Relaxed structures from a DFT study of C on O's site next to N on O's site in Al2O3 (R-3c)

They can include metastable forms and reference structures, such as a clean host or a free molecule. Learned potentials proposed many of the starting structures, and made any amorphous part.

A periodic cell (Al76CNO112, charge +1, net moment 2 μB), relaxed in HSE06:
190
Lattice="4.7529 10.9763 -4.3267 7.1293 -9.6043 -4.3267 -11.8822 -1.372 -4.3267" pbc="T T T"
O -0.723 -1.476 -11.901
O 1.648 0.119 -11.898
O -0.924 1.386 -11.92
Al -0.003 0.009 -11.067
Al 0.022 -2.736 -10.571
Al -2.381 1.371 -10.591
Al 2.374 1.373 -10.573
O -1.456 -0.002 -9.751
O -1.627 -5.363 -9.7
O -3.824 -4.106 -9.73
O 0.936 -4.113 -9.729
O -1.634 -2.848 -9.729
O 3.105 -2.849 -9.728
O -4.021 -1.252 -9.737
O 0.734 -1.256 -9.734
O 5.48 -1.233 -9.74
O 3.295 0.005 -9.729
O -4.029 1.263 -9.747
O 0.723 1.263 -9.74
O 5.479 1.276 -9.736
O -1.658 2.857 -9.749
O 3.087 2.856 -9.719
O -3.839 4.113 -9.746
O 0.91 4.116 -9.725
O -1.653 5.374 -9.743
Al -4.742 -5.487 -8.896
Al 0.023 -5.48 -8.876
Al -2.374 -1.369 -8.894
Al 2.378 -1.37 -8.887
Al 7.116 -1.275 -8.9
Al -4.76 2.739 -8.897
Al -0.016 2.741 -8.922
Al 4.741 2.751 -8.891
Al -2.384 6.864 -8.913
Al -4.742 -8.223 -8.419
Al -2.365 -4.12 -8.392
Al 2.407 -4.122 -8.419
Al -4.761 -0.003 -8.419
Al 0.001 -0.019 -8.428
Al 4.738 0.015 -8.412
Al 9.517 0.013 -8.414
Al -2.399 4.115 -8.425
Al 2.353 4.11 -8.389
Al -4.758 8.24 -8.413
O -0.922 -9.595 -7.561
O -3.104 -8.337 -7.571
O -5.482 -6.749 -7.585
O -3.297 -5.493 -7.566
O 1.479 -5.483 -7.569
O 4.116 -4.258 -7.579
O -5.482 -4.237 -7.582
O -0.717 -4.229 -7.554
O -3.102 -2.64 -7.568
O 1.669 -2.647 -7.564
O -5.669 -1.38 -7.579
O -0.918 -1.381 -7.574
O 3.837 -1.372 -7.568
O 8.584 -1.357 -7.571
O -3.115 -0.129 -7.582
O 1.648 -0.12 -7.573
O 6.398 -0.082 -7.576
O -5.483 1.48 -7.575
O -0.758 1.453 -7.608
O 4.014 1.488 -7.565
O 8.777 1.495 -7.583
O -3.317 2.737 -7.594
O 6.199 2.75 -7.571
O -5.476 4.009 -7.57
O -0.744 3.993 -7.567
O 4.008 4 -7.56
O 8.78 4.014 -7.597
O -7.839 5.615 -7.561
O -3.116 5.612 -7.595
O -5.668 6.867 -7.569
O -0.942 6.897 -7.604
O -3.113 8.139 -7.573
O -0.719 -6.742 -7.547
O 6.389 -2.556 -7.547
O 1.426 2.74 -7.537
O 1.594 5.556 -7.494
Al -2.426 1.345 -6.751
Al -0.106 5.53 -6.771
Al -7.132 -6.86 -6.739
Al -2.376 -6.862 -6.715
Al 2.373 -6.862 -6.741
Al -4.755 -2.748 -6.738
Al 0.01 -2.748 -6.725
Al 4.75 -2.735 -6.718
Al 9.546 -2.702 -6.694
Al -7.114 1.359 -6.714
Al 2.373 1.36 -6.719
Al 7.13 1.389 -6.733
Al -4.751 5.491 -6.736
Al 4.743 5.475 -6.72
Al -2.376 9.625 -6.73
Al 2.375 -9.585 -6.262
Al -4.756 -5.492 -6.253
Al -7.13 -1.373 -6.25
Al -0.065 2.606 -6.319
Al -4.756 2.747 -6.251
Al -2.41 6.91 -6.273
Al -0.009 -5.49 -6.232
Al 4.654 -5.494 -6.187
Al -2.375 -1.389 -6.249
Al 2.378 -1.379 -6.247
Al 7.137 -1.348 -6.231
Al 4.747 2.739 -6.246
Al -9.468 2.757 -6.191
Al 2.374 6.851 -6.242
Al 7.118 6.855 -6.243
O 5.692 -6.825 -5.472
O 5.511 -4.04 -5.463
O -1.733 2.567 -5.49
O -1.482 5.564 -5.477
O 3.11 -8.101 -5.424
O 0.913 -6.861 -5.403
O -1.667 -5.602 -5.382
O 3.062 -5.593 -5.397
O 7.867 -5.595 -5.425
O -8.784 -4.005 -5.415
O -4.03 -4.014 -5.405
O 0.72 -4.013 -5.394
O -1.458 -2.754 -5.401
O 3.308 -2.762 -5.412
O -6.211 -2.744 -5.423
O -8.779 -1.483 -5.406
O -4.027 -1.492 -5.411
O 0.732 -1.506 -5.407
O 5.483 -1.494 -5.399
O -6.402 0.107 -5.404
O -1.655 0.087 -5.413
O 3.114 0.1 -5.404
O 0.92 1.312 -5.42
O -8.561 1.379 -5.373
O -3.859 1.359 -5.413
O 5.673 1.37 -5.41
O -6.391 2.637 -5.395
O 3.098 2.624 -5.394
O -4.01 4.234 -5.418
O 5.469 4.227 -5.403
O 3.27 5.468 -5.383
O 5.465 6.745 -5.404
O 0.722 6.777 -5.399
O 3.097 8.343 -5.405
O 0.926 9.632 -5.419
C 0.361 3.93 -4.855
Al -2.33 4.133 -4.655
Al 4.76 -8.221 -4.586
Al -2.388 -4.113 -4.563
Al -9.496 0 -4.559
Al -4.756 -0.004 -4.573
Al -0.006 -0.032 -4.566
Al 4.763 -0.005 -4.562
Al 4.749 8.237 -4.562
Al 2.357 -4.106 -4.546
Al 2.46 4.079 -4.464
Al 2.359 -6.861 -4.081
Al -0.012 -2.762 -4.081
Al -4.757 -2.728 -4.103
Al 4.75 -2.74 -4.077
Al 2.397 1.333 -4.077
Al -7.127 1.381 -4.075
Al -2.371 1.368 -4.104
Al 4.768 5.504 -4.073
Al 0.12 5.752 -4.017
N -0.485 3.971 -3.781
O 3.833 -4.119 -3.258
O -3.295 0.005 -3.251
O -0.712 1.237 -3.258
O 1.638 -5.378 -3.234
O -0.946 -4.137 -3.233
O -3.115 -2.868 -3.242
O 1.641 -2.864 -3.24
O -0.73 -1.28 -3.242
O 4.022 -1.267 -3.244
O -5.481 -1.25 -3.249
O 1.458 -0.021 -3.241
O 4.045 1.248 -3.241
O -5.474 1.269 -3.245
O 1.778 2.797 -3.155
O -3.04 2.89 -3.243
O 3.87 4.13 -3.212
O 1.717 5.428 -3.198
Al -2.38 -1.373 -2.411
Al 2.377 -1.381 -2.398
Al 0.082 2.692 -2.414
Al 0.002 -0.017 -1.925
O 0.92 -1.376 -1.078
O -1.645 -0.106 -1.088
O 0.729 1.477 -1.076

A periodic cell (Al76CNO112, net moment 1 μB), relaxed in HSE06:
190
Lattice="4.7529 10.9763 -4.3267 7.1293 -9.6043 -4.3267 -11.8822 -1.372 -4.3267" pbc="T T T"
O -0.721 -1.471 -11.901
O 1.648 0.12 -11.901
O -0.923 1.388 -11.928
Al -0.003 0.016 -11.069
Al 0.032 -2.732 -10.572
Al -2.382 1.372 -10.596
Al 2.372 1.375 -10.576
O -1.457 0 -9.751
O -1.661 2.852 -9.761
O -3.842 4.11 -9.752
O -1.658 5.375 -9.76
O -1.614 -5.358 -9.681
O -3.818 -4.095 -9.713
O 0.941 -4.112 -9.729
O -1.623 -2.841 -9.72
O 3.104 -2.845 -9.737
O -4.021 -1.251 -9.735
O 0.736 -1.252 -9.734
O 5.478 -1.233 -9.741
O 3.295 0.006 -9.731
O -4.03 1.263 -9.75
O 0.721 1.264 -9.743
O 5.479 1.276 -9.735
O 3.091 2.855 -9.723
O 0.912 4.114 -9.731
Al -4.739 -5.486 -8.899
Al 0.031 -5.479 -8.872
Al -2.372 -1.366 -8.891
Al 2.38 -1.372 -8.889
Al 7.117 -1.305 -8.896
Al -4.763 2.739 -8.896
Al -0.021 2.745 -8.906
Al 4.74 2.75 -8.887
Al -2.381 6.858 -8.915
Al -4.739 -8.22 -8.445
Al -2.36 -4.122 -8.383
Al 2.423 -4.129 -8.424
Al -4.761 -0.002 -8.42
Al 0.004 -0.011 -8.424
Al 4.743 0.014 -8.413
Al 9.516 0.014 -8.414
Al -2.404 4.114 -8.435
Al 2.348 4.108 -8.386
Al -4.756 8.242 -8.418
O -0.922 -9.597 -7.564
O -3.103 -8.337 -7.574
O -5.479 -6.749 -7.59
O -3.294 -5.491 -7.559
O 1.478 -5.483 -7.568
O 4.105 -4.251 -7.575
O -5.481 -4.235 -7.582
O -3.098 -2.639 -7.563
O 1.673 -2.648 -7.567
O -5.668 -1.381 -7.578
O -0.915 -1.38 -7.573
O 3.843 -1.374 -7.571
O 8.596 -1.349 -7.557
O -3.115 -0.13 -7.584
O 1.653 -0.122 -7.576
O 6.4 -0.085 -7.575
O -5.485 1.478 -7.577
O -0.754 1.454 -7.6
O 4.014 1.487 -7.566
O 8.777 1.496 -7.583
O -3.322 2.733 -7.6
O 1.428 2.735 -7.557
O 6.198 2.751 -7.571
O -5.479 4.007 -7.57
O -0.763 3.991 -7.611
O 4.008 4.002 -7.56
O 8.778 4.013 -7.601
O -7.829 5.622 -7.555
O -3.13 5.613 -7.618
O -5.664 6.872 -7.57
O -0.934 6.88 -7.603
O -3.11 8.14 -7.579
O -0.717 -6.743 -7.544
O -0.713 -4.226 -7.546
O 6.411 -2.566 -7.549
O 1.597 5.558 -7.495
Al -2.421 1.343 -6.752
Al -7.128 -6.862 -6.746
Al -2.377 -6.864 -6.714
Al 2.375 -6.866 -6.742
Al -4.754 -2.749 -6.734
Al 0.017 -2.746 -6.725
Al 4.766 -2.741 -6.729
Al 9.562 -2.688 -6.675
Al -7.119 1.365 -6.721
Al 2.362 1.369 -6.719
Al 7.128 1.389 -6.734
Al -4.746 5.487 -6.736
Al -0.106 5.481 -6.728
Al 4.742 5.479 -6.715
Al -2.377 9.623 -6.729
Al 2.376 -9.592 -6.258
Al -4.756 -5.495 -6.254
Al -7.131 -1.372 -6.253
Al -0.076 2.643 -6.276
Al -2.405 6.906 -6.283
Al -0.008 -5.49 -6.23
Al 4.666 -5.493 -6.217
Al -2.375 -1.393 -6.245
Al 2.384 -1.377 -6.25
Al 7.143 -1.351 -6.234
Al -4.749 2.747 -6.246
Al 4.738 2.741 -6.241
Al -9.465 2.767 -6.2
Al 2.363 6.849 -6.234
Al 7.12 6.856 -6.246
O 5.689 -6.822 -5.477
O 5.509 -4.034 -5.458
O -1.759 2.544 -5.491
O -1.516 5.559 -5.515
O 3.106 -8.108 -5.419
O 0.914 -6.861 -5.402
O -1.664 -5.603 -5.38
O 3.07 -5.593 -5.4
O 7.875 -5.587 -5.415
O -8.783 -4 -5.422
O -4.028 -4.016 -5.405
O 0.724 -4.014 -5.394
O -1.457 -2.758 -5.399
O 3.31 -2.758 -5.413
O -6.212 -2.745 -5.423
O -8.779 -1.48 -5.409
O -4.029 -1.498 -5.408
O 0.734 -1.508 -5.409
O 5.487 -1.491 -5.402
O -6.405 0.105 -5.405
O -1.658 0.076 -5.412
O 3.118 0.099 -5.408
O -3.871 1.345 -5.417
O 0.924 1.299 -5.424
O -8.56 1.382 -5.375
O 5.673 1.37 -5.411
O -6.388 2.636 -5.393
O 3.094 2.629 -5.397
O -4 4.232 -5.415
O 5.471 4.227 -5.406
O 3.286 5.485 -5.38
O 0.728 6.782 -5.377
O 5.473 6.75 -5.404
O 3.099 8.346 -5.403
O 0.924 9.625 -5.413
C 0.413 3.981 -4.963
Al 4.762 -8.215 -4.592
Al -2.389 -4.119 -4.554
Al 2.364 -4.108 -4.552
Al -9.502 0.006 -4.567
Al -4.76 -0.01 -4.572
Al -0.007 -0.029 -4.569
Al 4.759 -0.005 -4.564
Al -2.276 4.129 -4.649
Al 4.753 8.239 -4.563
Al 2.394 4.112 -4.489
Al 2.36 -6.86 -4.085
Al -0.011 -2.762 -4.081
Al -4.759 -2.742 -4.095
Al 4.753 -2.742 -4.086
Al -7.128 1.38 -4.078
Al -2.378 1.373 -4.106
Al 2.39 1.351 -4.084
Al 4.757 5.499 -4.072
Al 0.18 5.692 -3.971
N -0.544 4.017 -3.763
O 3.833 -4.119 -3.261
O -0.717 1.233 -3.263
O 1.638 -5.377 -3.237
O -0.944 -4.134 -3.233
O -3.114 -2.868 -3.239
O 1.643 -2.863 -3.243
O -5.482 -1.256 -3.248
O -0.728 -1.281 -3.243
O 4.024 -1.267 -3.247
O -3.298 0.001 -3.25
O 1.46 -0.018 -3.244
O 4.043 1.248 -3.243
O -5.48 1.262 -3.242
O 1.768 2.805 -3.159
O -3.068 2.874 -3.235
O 3.867 4.126 -3.218
O 1.761 5.447 -3.141
Al 0.06 2.74 -2.473
Al -2.377 -1.374 -2.409
Al 2.376 -1.377 -2.403
Al 0.004 0.003 -1.931
O 0.919 -1.37 -1.081
O -1.646 -0.104 -1.09
O 0.729 1.488 -1.086

A periodic cell (Al76CNO112, charge -1), relaxed in HSE06:
190
Lattice="4.7529 10.9763 -4.3267 7.1293 -9.6043 -4.3267 -11.8822 -1.372 -4.3267" pbc="T T T"
O -0.721 -1.468 -11.901
O 1.647 0.12 -11.901
O -0.924 1.388 -11.929
Al -0.005 0.019 -11.067
Al 0.026 -2.732 -10.575
Al -2.383 1.373 -10.598
Al 2.365 1.381 -10.577
O -1.461 0.001 -9.75
O -1.666 2.848 -9.769
O -3.846 4.108 -9.756
O -1.665 5.376 -9.772
O -1.615 -5.36 -9.683
O -3.818 -4.092 -9.708
O 0.933 -4.112 -9.732
O -1.624 -2.842 -9.72
O 3.081 -2.833 -9.748
O -4.021 -1.251 -9.732
O 0.729 -1.25 -9.735
O 5.467 -1.21 -9.742
O 3.287 0.014 -9.733
O -4.032 1.263 -9.749
O 0.715 1.267 -9.743
O 5.476 1.287 -9.739
O 3.091 2.858 -9.727
O 0.912 4.113 -9.732
Al -4.737 -5.489 -8.904
Al 0.027 -5.479 -8.876
Al -2.372 -1.367 -8.89
Al 2.374 -1.368 -8.892
Al 7.113 -1.291 -8.894
Al -4.768 2.741 -8.894
Al -0.031 2.751 -8.887
Al 4.736 2.755 -8.887
Al -2.376 6.851 -8.909
Al -4.739 -8.22 -8.461
Al -2.363 -4.123 -8.388
Al 2.421 -4.126 -8.429
Al -4.759 -0.003 -8.417
Al 0.003 -0.004 -8.421
Al 4.739 0.016 -8.417
Al 9.515 0.017 -8.414
Al -2.408 4.117 -8.438
Al 2.34 4.116 -8.378
Al -4.759 8.243 -8.421
O -0.923 -9.594 -7.566
O -3.104 -8.338 -7.574
O -5.479 -6.75 -7.594
O -3.293 -5.489 -7.558
O 1.472 -5.482 -7.571
O -5.48 -4.234 -7.582
O 4.076 -4.24 -7.566
O -3.097 -2.638 -7.562
O 1.667 -2.647 -7.569
O 6.416 -2.56 -7.555
O -5.665 -1.383 -7.575
O -0.915 -1.379 -7.574
O 3.841 -1.375 -7.576
O -3.111 -0.125 -7.582
O 1.654 -0.124 -7.578
O 6.397 -0.076 -7.575
O -5.488 1.475 -7.577
O -0.743 1.455 -7.59
O 4.017 1.485 -7.57
O 8.777 1.5 -7.581
O -3.326 2.733 -7.601
O 1.437 2.728 -7.567
O 6.2 2.752 -7.571
O -5.49 4.005 -7.573
O -0.785 3.987 -7.639
O 4.008 4.001 -7.562
O 8.776 4.014 -7.602
O -7.835 5.624 -7.558
O -3.148 5.615 -7.633
O -5.67 6.873 -7.574
O -0.94 6.865 -7.59
O -3.115 8.15 -7.581
O -0.719 -6.743 -7.545
O -0.716 -4.226 -7.548
O 8.6 -1.331 -7.542
O 1.601 5.574 -7.502
Al -2.404 1.353 -6.752
Al -7.127 -6.863 -6.749
Al -2.38 -6.863 -6.711
Al 2.38 -6.859 -6.743
Al -4.753 -2.752 -6.726
Al 0.014 -2.747 -6.725
Al 4.773 -2.743 -6.74
Al 9.55 -2.694 -6.684
Al -7.125 1.365 -6.723
Al 2.367 1.366 -6.717
Al 7.129 1.39 -6.732
Al -4.751 5.486 -6.739
Al 4.734 5.482 -6.713
Al -2.378 9.632 -6.729
Al -0.114 5.411 -6.628
Al 2.376 -9.585 -6.259
Al -4.757 -5.497 -6.252
Al -7.129 -1.375 -6.252
Al 2.385 -1.382 -6.252
Al -2.416 6.926 -6.291
Al -0.01 -5.49 -6.234
Al 4.692 -5.493 -6.249
Al -2.376 -1.392 -6.243
Al 7.144 -1.355 -6.24
Al -4.747 2.748 -6.245
Al -0.036 2.665 -6.231
Al 4.742 2.738 -6.241
Al -9.472 2.768 -6.222
Al 2.343 6.845 -6.226
Al 7.119 6.855 -6.25
O 5.687 -6.827 -5.472
O 5.508 -4.028 -5.455
O -1.746 2.547 -5.489
O -1.591 5.605 -5.494
O 3.105 -8.105 -5.418
O 0.915 -6.857 -5.403
O -1.663 -5.602 -5.382
O 3.082 -5.594 -5.407
O 7.88 -5.588 -5.409
O -8.783 -3.999 -5.424
O -4.031 -4.016 -5.405
O 0.726 -4.016 -5.397
O -1.458 -2.762 -5.4
O 3.31 -2.756 -5.412
O -6.213 -2.747 -5.418
O -8.779 -1.479 -5.409
O -4.029 -1.499 -5.408
O 0.733 -1.514 -5.41
O 5.489 -1.49 -5.404
O -6.402 0.103 -5.405
O -1.657 0.073 -5.412
O 3.124 0.085 -5.408
O -3.867 1.346 -5.418
O 0.935 1.278 -5.422
O -8.556 1.384 -5.374
O 5.677 1.367 -5.41
O -6.387 2.636 -5.394
O 3.117 2.598 -5.396
O -4.005 4.233 -5.417
O 5.472 4.224 -5.409
O 3.289 5.482 -5.384
O 5.474 6.75 -5.406
O 0.727 6.865 -5.373
O 3.1 8.351 -5.404
O 0.925 9.645 -5.408
C 0.484 4.11 -5.116
Al 4.763 -8.211 -4.595
Al 2.37 -4.112 -4.559
Al -9.504 0.01 -4.571
Al -4.755 -0.013 -4.572
Al -0.007 -0.035 -4.569
Al 4.762 -0.008 -4.564
Al -2.253 4.148 -4.65
Al 4.75 8.237 -4.566
Al -2.395 -4.124 -4.542
Al 2.342 4.074 -4.52
Al 2.362 -6.858 -4.089
Al -4.764 -2.76 -4.077
Al -0.012 -2.766 -4.081
Al 4.756 -2.747 -4.093
Al 2.391 1.345 -4.083
Al -7.128 1.381 -4.081
Al -2.374 1.381 -4.109
Al 4.734 5.488 -4.076
Al 0.165 5.676 -4.034
N -0.587 4.039 -3.715
O 3.831 -4.121 -3.264
O -3.297 0.005 -3.251
O -0.716 1.224 -3.266
O 1.636 -5.378 -3.241
O -0.941 -4.131 -3.234
O -3.111 -2.857 -3.245
O 1.644 -2.865 -3.245
O -5.482 -1.254 -3.246
O -0.727 -1.284 -3.243
O 4.029 -1.273 -3.245
O 1.463 -0.026 -3.243
O 4.047 1.239 -3.241
O -5.48 1.265 -3.243
O -3.076 2.869 -3.238
O 3.86 4.117 -3.223
O 1.777 2.786 -3.143
O 1.748 5.449 -3.143
Al 0.057 2.758 -2.513
Al -2.377 -1.372 -2.408
Al 2.378 -1.381 -2.404
Al 0.006 0.008 -1.931
O 0.919 -1.371 -1.082
O -1.644 -0.101 -1.091
O 0.729 1.484 -1.084

A periodic cell (Al76CNO112, charge +1, net moment 2 μB), relaxed in DD-r2SCAN (32.2% exact exchange):
190
Lattice="4.7188 10.8976 -4.2966 7.0782 -9.5354 -4.2966 -11.797 -1.3622 -4.2966" pbc="T T T"
O -0.718 -1.467 -11.818
O 1.636 0.116 -11.815
O -0.916 1.374 -11.837
Al -0.002 0.007 -10.99
Al 0.022 -2.718 -10.499
Al -2.363 1.36 -10.518
Al 2.358 1.361 -10.501
O -3.797 -4.079 -9.664
O 0.929 -4.085 -9.662
O -1.622 -2.828 -9.662
O 3.083 -2.83 -9.661
O -3.992 -1.245 -9.67
O 0.729 -1.249 -9.666
O 5.441 -1.227 -9.673
O -1.446 -0.004 -9.683
O 3.272 0.004 -9.661
O -3.999 1.253 -9.68
O 0.719 1.253 -9.672
O 5.441 1.266 -9.668
O -1.645 2.834 -9.681
O 3.066 2.833 -9.651
O -3.812 4.082 -9.678
O 0.903 4.084 -9.658
O -1.64 5.334 -9.674
O -1.615 -5.327 -9.633
Al -0.015 2.72 -8.86
Al -2.367 6.814 -8.851
Al -4.707 -5.45 -8.833
Al 0.024 -5.442 -8.814
Al -2.357 -1.361 -8.832
Al 2.361 -1.362 -8.825
Al 7.066 -1.27 -8.837
Al -4.724 2.718 -8.835
Al 4.708 2.729 -8.828
Al -4.707 -8.166 -8.362
Al 2.391 -4.094 -8.361
Al -4.726 -0.004 -8.362
Al 0.002 -0.021 -8.371
Al 4.705 0.014 -8.354
Al 9.449 0.011 -8.357
Al -2.381 4.084 -8.367
Al -4.724 8.179 -8.356
Al -2.347 -4.092 -8.335
Al 2.337 4.078 -8.332
O -0.753 1.439 -7.556
O -0.934 6.847 -7.552
O -0.914 -9.528 -7.509
O -3.081 -8.278 -7.518
O -5.442 -6.703 -7.532
O -0.714 -6.696 -7.496
O -3.271 -5.455 -7.514
O 1.469 -5.445 -7.517
O -5.443 -4.207 -7.53
O -0.712 -4.2 -7.502
O 4.085 -4.226 -7.528
O -3.08 -2.624 -7.517
O 1.657 -2.63 -7.511
O 6.342 -2.538 -7.494
O -5.627 -1.372 -7.526
O -0.911 -1.374 -7.522
O 3.81 -1.363 -7.516
O 8.523 -1.35 -7.52
O -3.093 -0.129 -7.53
O 1.636 -0.12 -7.52
O 6.352 -0.082 -7.523
O -5.443 1.467 -7.522
O 3.985 1.475 -7.512
O 8.714 1.482 -7.531
O -3.291 2.716 -7.542
O 1.416 2.718 -7.485
O 6.156 2.729 -7.518
O -5.435 3.979 -7.518
O -0.738 3.964 -7.512
O 3.979 3.971 -7.507
O 8.717 3.984 -7.544
O -7.783 5.572 -7.508
O -3.093 5.569 -7.542
O -5.626 6.816 -7.517
O -3.09 8.08 -7.521
O 1.583 5.514 -7.444
Al -7.08 -6.813 -6.691
Al -2.358 -6.814 -6.668
Al 2.358 -6.815 -6.694
Al -4.72 -2.73 -6.691
Al 0.011 -2.73 -6.678
Al 4.715 -2.716 -6.671
Al -7.061 1.348 -6.666
Al -2.409 1.333 -6.704
Al 2.356 1.348 -6.672
Al 7.08 1.378 -6.686
Al 4.71 5.434 -6.673
Al -4.716 5.45 -6.688
Al -0.105 5.493 -6.726
Al -2.358 9.554 -6.683
Al 9.478 -2.685 -6.647
Al -0.067 2.582 -6.278
Al 2.359 -9.518 -6.219
Al -4.722 -5.454 -6.211
Al -0.008 -5.452 -6.19
Al -7.079 -1.365 -6.208
Al -2.357 -1.381 -6.207
Al 2.36 -1.371 -6.205
Al 7.086 -1.34 -6.188
Al -4.721 2.726 -6.209
Al 4.713 2.718 -6.204
Al 2.358 6.8 -6.199
Al 7.068 6.804 -6.201
Al -2.392 6.858 -6.23
Al 4.625 -5.456 -6.149
Al -9.4 2.735 -6.148
O -1.719 2.546 -5.454
O 3.089 -8.046 -5.386
O 0.907 -6.813 -5.366
O 5.651 -6.779 -5.433
O 3.043 -5.554 -5.361
O 7.813 -5.556 -5.385
O -8.72 -3.979 -5.378
O -4 -3.987 -5.367
O 0.716 -3.986 -5.356
O 5.473 -4.012 -5.425
O -6.167 -2.726 -5.386
O -1.448 -2.737 -5.364
O 3.284 -2.743 -5.375
O -8.715 -1.473 -5.37
O -3.997 -1.482 -5.373
O 0.727 -1.496 -5.369
O 5.444 -1.483 -5.361
O -6.355 0.104 -5.367
O -1.642 0.084 -5.376
O 3.092 0.097 -5.367
O -3.831 1.347 -5.376
O 0.912 1.302 -5.383
O 5.632 1.358 -5.373
O -6.344 2.617 -5.357
O 3.076 2.606 -5.356
O -3.98 4.201 -5.38
O 5.431 4.194 -5.365
O -1.471 5.521 -5.441
O 0.717 6.722 -5.36
O 5.427 6.696 -5.367
O 3.075 8.28 -5.367
O 0.919 9.56 -5.381
O -1.654 -5.563 -5.345
O -8.5 1.367 -5.336
O 3.247 5.426 -5.346
C 0.351 3.894 -4.813
Al 4.726 -8.163 -4.554
Al -2.312 4.102 -4.622
Al -2.371 -4.085 -4.531
Al 2.341 -4.079 -4.515
Al -9.428 -0.002 -4.527
Al -4.721 -0.005 -4.541
Al -0.006 -0.033 -4.533
Al 4.729 -0.006 -4.53
Al 4.716 8.176 -4.53
Al 2.449 4.049 -4.429
Al 2.344 -6.813 -4.055
Al -4.722 -2.709 -4.076
Al -0.011 -2.745 -4.053
Al 4.717 -2.722 -4.051
Al -2.353 1.356 -4.076
Al 2.38 1.322 -4.049
Al -7.075 1.369 -4.047
Al 4.736 5.464 -4.046
Al 0.115 5.708 -3.984
N -0.493 3.945 -3.74
O 1.627 -5.342 -3.213
O -0.938 -4.109 -3.21
O 3.807 -4.091 -3.236
O -3.093 -2.849 -3.219
O 1.63 -2.845 -3.218
O -0.725 -1.274 -3.22
O 3.993 -1.26 -3.223
O -5.442 -1.243 -3.226
O -3.27 0.003 -3.229
O 1.449 -0.023 -3.219
O -0.707 1.227 -3.235
O 4.016 1.238 -3.219
O -5.435 1.258 -3.223
O -3.02 2.865 -3.221
O 3.846 4.099 -3.189
O 1.707 5.387 -3.179
O 1.765 2.777 -3.134
Al -2.363 -1.365 -2.393
Al 2.361 -1.373 -2.382
Al 0.081 2.672 -2.395
Al 0.002 -0.018 -1.913
O 0.913 -1.368 -1.071
O -1.633 -0.107 -1.081
O 0.726 1.464 -1.069
